First-principles data

PBEsol on HSE06 geometries gives a Si dangling bond (backed by three Si) (charge 0; spin moment 1 μB; 0.6 Å into the Si from the Si/SiO2 interface at the channel's lower face; nearest its centre are Si at 0.0 Å, Si at 2.3 Å and Si at 2.3 Å) in a stack of HfO2/SiO2 on Si(001) (model 2) (remark: atoms' shifts narrowly missed their lab check; one small model of the interface) a defect-induced Si 2p BE shift in the initial-state approximation (one atom, 0.0 Å from the defect center) of 0.24 eV, a defect-induced ΔEB(Si 2p) (initial state, one atom 2.3 Å from the defect center, lower of 2 distinct values there) of 0.04 eV, a defect-induced Si 2p core-level binding energy shift (initial-state approximation, single atom at 2.3 Å from the defect centre, higher-valued of 2 groups there) of 0.10 eV, a defect-induced Si 2p BE shift in the initial-state approximation (one atom, 2.4 Å from the defect center) of -0.01 eV, a defect-induced O 1s BE shift in the initial-state approximation (one atom, 3.3 Å from the defect center) of -0.01 eV and a defect-induced Si 2p BE shift in the initial-state approximation (one atom, 3.4 Å from the defect center) of 0.05 eV.
PBEsol on HSE06 geometries predicts that a Si dangling bond (backed by three Si, a model of the Pb1 centre) with added NH2 (charge 0; 0.6 Å into the amorphous SiO2 from the interface; nearest its centre are N at 0.3 Å, H at 1.1 Å and H at 1.1 Å) in a stack of SiO₂-on-silicon system with (001) substrate orientation (remark: atoms' shifts narrowly missed their lab check; one small model of the interface) has a defect-induced ΔEB(Si 2p) (initial state, one atom 3.3 Å from the defect center, lower of 2 distinct values there) of -0.14 eV, a defect-induced Si 2p core-level binding energy shift (initial-state approximation, single atom at 3.3 Å from the defect centre, higher-valued of 2 groups there) of -0.08 eV, a defect-induced Si 2p core-level binding energy shift (initial-state approximation, mean of 2 atoms at 3.5 Å from the defect centre) of 0.07 eV, a defect-induced Si 2p BE shift in the initial-state approximation (one atom, 3.6 Å from the defect center) of 0.08 eV, a defect-induced O 1s BE shift in the initial-state approximation (one atom, 3.6 Å from the defect center) of -0.02 eV and a defect-induced O 1s BE shift in the initial-state approximation (one atom, 3.7 Å from the defect center) of 0.10 eV.